1. migration of rhenium in the plane of the coincidence interface between Ir(111) and the Ti-terminated (111) face of TiN, 16:13 supercell match, relative rotation 13.9°, with the strain (0.8% and 0.8%) applied to TiN: PBEsol (remark: the same calculation in r2SCAN missed its lab check; an idealized interface; metastable, as the host can rebuild around the defect; not relaxed in its magnetic state) energy of the pair of substitutional Re and a vacancy on Ir sites above the most stable state of Re there 1.38 eV